[WO(O2)3]²⁻(aq), roughly pentagonal bipyramidal, singlet, ligand bound by 6 O; ligand, in any protonation state: peroxide by ωB97M-V/SMD//B3LYP-D4 with no outer waters → lowest Wiberg bond order from W to the ligand's O 0.50, highest Wiberg bond order from W to the ligand's O 0.69, Wiberg bond order from W to oxo 1.60
[WO(HO2)(O2)2(H2O)]⁻ anion in water, distorted pentagonal bipyramidal, singlet, ligand bound by 5 O, protonated at O; ligand, in any protonation state: peroxide by ωB97M-V/SMD//B3LYP-D4 with no outer waters (remark: a structure keeps a stray imaginary mode) → lowest Wiberg bond order from W to the ligand's O 0.61, highest Wiberg bond order from W to the ligand's O 0.70, Wiberg bond order from W to oxo 1.73, Wiberg bond order from W to water 0.15